First-principles data

Formula	Space group	System	Theory	Remark	Result
α-quartz SiO2	-	Ir_i, charge +1, spin 1, about C2 symmetry, nucleus: Si with 4 O at 1.60 to 1.63 Å, 3.4 Å from the atom with the most spin, mean of 2 alike	PBEsol on HSE06 geometries	the isotropic part lacks core polarization	isotropic ²⁹Si hyperfine coupling a 1.30 MHz; axial ²⁹Si hyperfine coupling b (A∥ = a + 2b) -0.36 MHz
reaction of Ni(CH2CHCH2)* with H* forming Ni* and CH3CHCH2* on Ni/Si-terminated NiSi(111)	-	-	RPBE//rev-vdW-DF2	the saddle is only one stage's, and another may be higher; DFT didn't follow the whole path	activation barrier from the separately adsorbed reactants 1.19 eV
alpha-Al2O3	-	In_Al, charge +1, spin 1/2, about C1 symmetry, nucleus: In with 6 O at 1.99 to 2.37 Å, part of the defect, 2.37 Å from the atom with the most spin	DD-PBE0 on HSE06 geometries	-	quadrupole coupling eQVzz/h of ¹¹⁵In 223 MHz; net spin on the atom (in its Voronoi cell) 0.004 electrons
Σ11 (113)[1-10] symmetric tilt grain boundary in fcc Cu	-	pulled along its normal at 0 K with the lateral lattice held, 22-site bicrystal 2.5 Å across at its narrowest with boundaries 12 Å apart, 450 eV cutoff	DFT (PBEsol)	not checked against measurements; usually a few % past an instability	ideal tensile strength (the highest normal stress) 23.7 GPa
wurtzite GaN	P63mc	Li on Ga's site, charge 0, spin 1, about Cs symmetry, nucleus: N with 3 Ga at 1.95 Å and 1 Li at 2.33 Å, with the most spin, mean of 2 alike	r2SCAN on HSE06 geometries	in a test radical the isotropic part was over 25% off the all-electron value	isotropic ¹⁴N hyperfine coupling a 22.0 MHz; axial ¹⁴N hyperfine coupling b (A∥ = a + 2b) 15.2 MHz
amorphous InGaZnO4 of low density (5.24 g/cm³)	-	In atom (bonded to 5 O; 3.37 Å from the defect) at interstitial H (charge -1; as a hydroxyl; nearest metals Zn at 2.4 Å, In at 2.6 Å, In at 3.0 Å, Ga at 3.2 Å and Ga at 3.2 Å)	HSE06 on r2SCAN geometries	such values missed their lab check, which had only other elements; a learned potential made the glass; metals trap two of the electrons, and in HSE06 such forms are almost never as stable as charge +1; includes a lasting rearrangement of the glass	quadrupole coupling C_Q of ¹¹⁵In 250 MHz
La1 Ru1 Si1	P4/nmm	r2SCAN structure	LAK + Boltzmann transport with a constant mean free path	the same calculation in r2SCAN missed its lab check	apparent carrier density from the size of the mean Hall coefficient at 295 K 5.58 ×10²² cm⁻³; Hall mobility at 295 K per nm of mean free path 0.721 cm²/(V s)
a shorted capacitor of tetragonal (P4mm) BaTiO3 (001) between Pt(001) electrodes	-	21 cation planes thick, ending in BaO, fcc Pt strained to fit the film, abrupt single-domain model, planes counted from the interface that the polarization points away from	r2SCAN+rVV10	not checked against measurements	out-of-plane polar cation-anion offset in cation plane 13 0.15 Å; out-of-plane polar cation-anion offset in cation plane 14 0.16 Å; out-of-plane polar cation-anion offset in cation plane 15 0.15 Å; out-of-plane polar cation-anion offset in cation plane 16 0.16 Å; out-of-plane polar cation-anion offset in cation plane 17 0.15 Å; out-of-plane polar cation-anion offset in cation plane 18 0.15 Å
Si adatom on Mo/Si-terminated A15 Mo3Si(211)	-	ideal cut, lowest-energy termination	RPBE	the same calculation in r2SCAN missed its lab check on pure metals' adatoms; this ideal face wouldn't be stable in equilibrium	migration barrier (across [01-1]) 0.98 eV
reaction Ir(CH3C(O)CHC(CH2)O)* → Ir* + CH3C(O)CHC(CH2)O* on Al/Ir-terminated IrAl(110)	-	-	rev-vdW-DF2	this method missed its lab check; an earlier saddle may be higher; the saddle is mainly another motion than the bond's breaking	activation barrier from the adsorbed reactant 1.25 eV
Mo	Im-3m	suspended 0.86 nm diameter [111]-oriented nanowire, 10 atoms per repeat	r2SCAN meta-GGA	not checked against measurements; magnetic here, unlike the bulk, perhaps spuriously	excess energy over the bulk crystal (0 K) 1.509 eV/atom; excess energy per nominal surface area (0 K) 3.29 J/m²
reaction Co(iPr-amd)2* → Co(iPr-amd)* + iPr-amd* on Si-terminated CoSi2(111)	-	iPr-amd: N,N'-diisopropylacetamidinate	harmonic transition-state theory on rev-vdW-DF2	this method missed its lab check on barriers; the barrier may be far too high, as the path may not begin at the reactant's lowest pose; DFT didn't follow the whole path	log10 of the forward rate constant in s⁻¹ (200 °C) 1.9; log10 of the forward rate constant in s⁻¹ (300 °C) 4.0; log10 of the forward rate constant in s⁻¹ (400 °C) 5.4; log10 of the backward rate constant in s⁻¹ (300 °C, per site at unit coverages) -19.7; log10 of the reaction probability per collision from the gas (300 °C) 0.0